{"compound": "Fe3NiB4", "space_group": "Cm", "system": "+1% uniaxial strain along [100]", "method": "PBE", "longest Ni bond length in the first coordination shell [angstrom]": 2.245, "mean lateral strain ε_lat [%]": -0.298}
{"compound": "MoHfO5", "space_group": "Amm2, no. 38", "method": "PBE", "cell volume per atom [Å3/atom]": 14.4}
{"compound": "Ni2Pt3Co", "space_group": "C2/m, no. 12", "system": "under biaxial strain of +0.75% in the (001) plane", "method": "SevenNet-l3i5 (machine-learned potential)", "total energy per atom referenced to zero strain [meV atom⁻¹]": 1.027, "average of the two in-plane principal stresses (tension taken as positive) [GPa]": 1.605}
{"compound": "GaScCu2O4", "space_group": "P-3m1, no. 164", "method": "PBEsol", "conduction-band effective mass [m_e]": 0.47}
{"compound": "TaSSe", "space_group": "P-6m2, no. 187", "method": "rev-vdW-DF2", "formation enthalpy [eV/atom]": -1.05}
{"compound": "ZrMo5N6", "space_group": "C2/m", "method": "PBE", "cell volume per atom [Å3/atom]": 10.5}
{"compound": "B2 RhAl", "space_group": "Pm-3m", "method": "PBE", "cell volume per atom [Å3/atom]": 13.5}
{"compound": "zinc-blende boron nitride", "system": "under biaxial strain of -2% in the (001) plane", "experiment": "unstrained BN (cubic, F-43m): static permittivity = 7.1 (300 K, IR reflectivity)", "method": "PBE", "static k value": 6.8}
{"compound": "AlRuTaTi", "space_group": "Pmmm, no. 47", "method": "PET-OMat-S (machine-learned potential)", "cell volume per atom [Å3/atom]": 15.6}
{"compound": "PtVS2Se2", "space_group": "P3m1, no. 156", "method": "PBE+D3(BJ)", "mean density of states in a window of roughly ±0.4 eV centred on E_F [states/eV per atom]": 0.464, "spin polarization around the Fermi energy [%]": 61.49, "maximum site-projected spin moment [Bohr magnetons]": 1.223}
{"compound": "Si2GeO6", "space_group": "C222", "system": "at 20 GPa", "method": "PBEsol", "ρ [g/cm^3]": 4.227, "avg. NN distance r_NN [angstrom]": 1.620, "minimum first-shell coordination distance d_min of O [angstrom]": 1.587, "longest O bond length in the first coordination shell [angstrom]": 1.765, "volume strain ε_V [%]": -33.00}
{"compound": "NbTiS3Se", "space_group": "P3m1, no. 156", "method": "rev-vdW-DF2", "formation enthalpy [eV/atom]": -1.19}